Simulation summary

With PBE, we obtain for CdZnTe2 (space group I4/mcm) a volume per atom of 26.9 Å³ per atom.